Computed values

Task: estimate the PBEsol on HSE06 geometries result for a germanium monovacancy (VGe) in zincblende GeSi (ordered alloy, q = -1, S = 1/2, near-Cs symmetry) (remark: a lower, rearranged state exists; the state is in doubt; the ground state is unsure).
Answer: sum of Ge atomic spin populations 0.34 electrons and sum of Si atomic spin populations 0.66 electrons